Calculated properties

Crystal; Case; Method; Density of states within about 0.2 eV of the Fermi level [states/eV per atom]
Hf2S3; (010) film, about 11 Å thick, with O for the outermost S; PBEsol; 0.431